Calculated properties

formula	space group	functional	formation energy [eV/atom]
TaMo2SnSe3S5	P3m1	PBE+D3(BJ)	-0.67